- Sr2BiV3O11 (space group P-1): DFT-HSE06 optical permittivity ε_opt 3.88, refractive index n 1.97, refractive index anisotropy (Δn) 0.068, sub-bandgap reflectance 0.107, electronic polarizability 28.7 Å³ per formula unit
- antifluorite Na2Te: DFT-HSE06 optical permittivity ε_opt 3.91, refractive index n 1.98, refractive index anisotropy (Δn) 0.000, sub-bandgap reflectance 0.108, electronic polarizability 11.2 Å³ per formula unit
- platinum rhodium fluoride (PtRhF6) (space group P-1): r2SCAN and HSE06 optical permittivity ε_opt 3.86, phonon contribution to the static permittivity 1.73, refractive index n 1.96, refractive index anisotropy (Δn) 0.156, sub-bandgap reflectance 0.106, electronic polarizability 11.6 Å³ per formula unit
- strontium calcium manganese telluride (SrCaMnTe3) (space group Cmcm): r2SCAN+rVV10 and PBEsol+U optical permittivity ε_opt 7.11, phonon contribution to the static permittivity 5.71, refractive index n 2.67, refractive index anisotropy (Δn) 0.066, sub-bandgap reflectance 0.207, electronic polarizability 30.6 Å³ per formula unit
- Dy(H2PO2)3 (space group C2/m): DFT-HSE06 optical permittivity ε_opt 2.50, refractive index n 1.58, refractive index anisotropy (Δn) 0.049, sub-bandgap reflectance 0.051, electronic polarizability 15.8 Å³ per formula unit
- rubidium platinum telluride (Rb2PtTe2) (space group Immm): r2SCAN and r2SCAN+rVV10 optical permittivity ε_opt 6.17, phonon contribution to the static permittivity 2.72, refractive index n 2.48, refractive index anisotropy (Δn) 1.060, sub-bandgap reflectance 0.181, electronic polarizability 25.9 Å³ per formula unit
- Sb3O2F5 (space group P2/c): r2SCAN and r2SCAN+rVV10 (remark: has imaginary modes) optical permittivity ε_opt 3.22, phonon contribution to the static permittivity 10.2, refractive index n 1.79, refractive index anisotropy (Δn) 0.076, sub-bandgap reflectance 0.081, electronic polarizability 16.6 Å³ per formula unit
- cubic K2SnBr6 (space group Fm-3m): r2SCAN and r2SCAN+rVV10 (remark: has imaginary modes) optical permittivity ε_opt 3.35, refractive index n 1.83, refractive index anisotropy (Δn) 0.000, sub-bandgap reflectance 0.086, electronic polarizability 30.3 Å³ per formula unit, ωLO,max 242 cm⁻¹
- calcium niobium oxide (CaNb2O6) (space group P-31m): DFT-r2SCAN (remark: has imaginary modes) optical permittivity ε_opt 4.38, refractive index n 2.09, refractive index anisotropy (Δn) 0.426, sub-bandgap reflectance 0.125, electronic polarizability 15.1 Å³ per formula unit, ωLO,max 746 cm⁻¹ [experiment: CaNb2O6 (fersmite, Pbcn): refractive index 2.19 (at 589 nm, greatest principal value, natural mineral, about 6 wt% rare-earth oxides and 2 wt% TiO2)]
- cesium mercury bromide (CsHgBr3) (space group P3121): DFT-HSE06 optical permittivity ε_opt 3.78, refractive index n 1.95, refractive index anisotropy (Δn) 0.046, sub-bandgap reflectance 0.103, electronic polarizability 20.6 Å³ per formula unit
- La2ZrN2Se2 (space group I4/mmm): DFT-r2SCAN (remark: has imaginary modes) optical permittivity ε_opt 8.97, refractive index n 3.00, refractive index anisotropy (Δn) 0.082, sub-bandgap reflectance 0.249, electronic polarizability 24.7 Å³ per formula unit, ωLO,max 615 cm⁻¹
- BaRhTeO6 (space group P312): DFT-HSE06 optical permittivity ε_opt 4.02, refractive index n 2.00, refractive index anisotropy (Δn) 0.348, sub-bandgap reflectance 0.112, electronic polarizability 16.5 Å³ per formula unit
- thallium mercury tin selenide (Tl2HgSnSe4) (space group I-42m): r2SCAN and r2SCAN+rVV10 optical permittivity ε_opt 9.26, phonon contribution to the static permittivity 17.5, refractive index n 3.04, refractive index anisotropy (Δn) 0.233, sub-bandgap reflectance 0.255, electronic polarizability 39.1 Å³ per formula unit
- C3H9F6N3O2V2 (space group P2221): DFT-HSE06 optical permittivity ε_opt 2.36, refractive index n 1.54, refractive index anisotropy (Δn) 0.067, sub-bandgap reflectance 0.045, electronic polarizability 18.3 Å³ per formula unit
- CsSbO2 (space group C2/c): DFT-r2SCAN optical permittivity ε_opt 3.38, phonon contribution to the static permittivity 5.91, refractive index n 1.84, refractive index anisotropy (Δn) 0.233, sub-bandgap reflectance 0.087, electronic polarizability 10.2 Å³ per formula unit
- Ge3Te2Se (space group Pmmn): r2SCAN and r2SCAN+rVV10 (remark: has imaginary modes) optical permittivity ε_opt 60.8, refractive index n 7.80, refractive index anisotropy (Δn) 1.328, sub-bandgap reflectance 0.597, electronic polarizability 34.4 Å³ per formula unit, ωLO,max 179 cm⁻¹
- LiBrO4·H2O (space group C2/c): DFT-HSE06 optical permittivity ε_opt 2.44, refractive index n 1.56, refractive index anisotropy (Δn) 0.028, sub-bandgap reflectance 0.048, electronic polarizability 7.58 Å³ per formula unit
- perovskite SrBiO3: DFT-HSE06 optical permittivity ε_opt 6.08, refractive index n 2.47, refractive index anisotropy (Δn) 0.064, sub-bandgap reflectance 0.179, electronic polarizability 11.6 Å³ per formula unit
- CuAsO4 (space group C2/m): DFT-HSE06 optical permittivity ε_opt 5.55, refractive index n 2.36, refractive index anisotropy (Δn) 1.107, sub-bandgap reflectance 0.163, electronic polarizability 9.03 Å³ per formula unit
- strontium silver oxide (Sr5Ag2O8) (space group I4/mmm): DFT-r2SCAN optical permittivity ε_opt 4.54, phonon contribution to the static permittivity 8.97, refractive index n 2.13, refractive index anisotropy (Δn) 0.317, sub-bandgap reflectance 0.131, electronic polarizability 29.0 Å³ per formula unit
- Mg2FeTa2O8 (space group C2/c): r2SCAN+U and HSE06 optical permittivity ε_opt 3.86, phonon contribution to the static permittivity 10.1, refractive index n 1.97, refractive index anisotropy (Δn) 0.076, sub-bandgap reflectance 0.106, electronic polarizability 17.1 Å³ per formula unit
- triclinic Mg2B2O5: DFT-HSE06 optical permittivity ε_opt 2.64, refractive index n 1.62, refractive index anisotropy (Δn) 0.079, sub-bandgap reflectance 0.057, electronic polarizability 7.20 Å³ per formula unit [experiment: Mg2B2O5 (suanite, P21/c): refractive index 1.639 (at 589 nm, biaxial crystal)]
- GaSiAsS (space group P3m1): DFT-HSE06 optical permittivity ε_opt 7.36, refractive index n 2.71, refractive index anisotropy (Δn) 0.525, sub-bandgap reflectance 0.213, electronic polarizability 14.6 Å³ per formula unit
- sodium manganese oxide (Na5MnO4) (space group Pmn21): DFT-HSE06 optical permittivity ε_opt 2.91, refractive index n 1.71, refractive index anisotropy (Δn) 0.068, sub-bandgap reflectance 0.068, electronic polarizability 12.4 Å³ per formula unit
- titanium vanadium oxide (TiV3O8) (space group Cc): r2SCAN+U and HSE06 optical permittivity ε_opt 5.33, phonon contribution to the static permittivity 13.3, refractive index n 2.31, refractive index anisotropy (Δn) 0.095, sub-bandgap reflectance 0.156, electronic polarizability 19.6 Å³ per formula unit
- Ag2Mo3Te3O16 (space group C2): DFT-r2SCAN (remark: has imaginary modes) optical permittivity ε_opt 4.81, refractive index n 2.19, refractive index anisotropy (Δn) 0.126, sub-bandgap reflectance 0.139, electronic polarizability 45.7 Å³ per formula unit, ωLO,max 950 cm⁻¹
- La3Cu3Bi4 intermetallic (space group I-43d): r2SCAN and r2SCAN+rVV10 optical permittivity ε_opt 25.3, phonon contribution to the static permittivity 5.18, refractive index n 5.03, refractive index anisotropy (Δn) 0.000, sub-bandgap reflectance 0.446, electronic polarizability 53.5 Å³ per formula unit
- LiIn(CN2)2 (space group Pbcn): DFT-HSE06 optical permittivity ε_opt 3.64, refractive index n 1.91, refractive index anisotropy (Δn) 0.562, sub-bandgap reflectance 0.097, electronic polarizability 10.6 Å³ per formula unit
- silver ruthenium fluoride (Ag2RuF6) (space group P42/mnm): DFT-HSE06 optical permittivity ε_opt 2.82, refractive index n 1.68, refractive index anisotropy (Δn) 0.004, sub-bandgap reflectance 0.064, electronic polarizability 12.7 Å³ per formula unit
- lead selenide (PbSe3) (space group P21/m): r2SCAN and r2SCAN+rVV10 optical permittivity ε_opt 16.7, phonon contribution to the static permittivity 14.4, refractive index n 4.09, refractive index anisotropy (Δn) 0.807, sub-bandgap reflectance 0.368, electronic polarizability 23.7 Å³ per formula unit
- barium niobium nitride (Ba2NbN3) (space group C2/c): DFT-r2SCAN optical permittivity ε_opt 5.92, phonon contribution to the static permittivity 13.2, refractive index n 2.43, refractive index anisotropy (Δn) 0.074, sub-bandgap reflectance 0.174, electronic polarizability 18.0 Å³ per formula unit
- Ag2MgSiSe3S (space group Cm): DFT-HSE06 optical permittivity ε_opt 5.62, refractive index n 2.37, refractive index anisotropy (Δn) 0.134, sub-bandgap reflectance 0.165, electronic polarizability 28.1 Å³ per formula unit